{"compound": "wurtzite AlN", "space_group": "P63mc", "system": "Hf on Al's site next to a vacancy of N, charge +1, spin 1/2, about Cs symmetry, nucleus: Al with 4 N at 1.87 to 1.90 Å, 3.28 Å from the atom with the most spin, mean of 2 alike", "method": "HSE06 hybrid DFT", "remark": "the isotropic part lacks core polarization", "isotropic ²⁷Al hyperfine coupling a [MHz]": 10.5, "axial ²⁷Al hyperfine coupling b (A∥ = a + 2b) [MHz]": 0.90}